DFT results

We ran HSE06 on CNOF₅ (P1, #1) and found that its theoretical E_g^dir is 5.22 eV.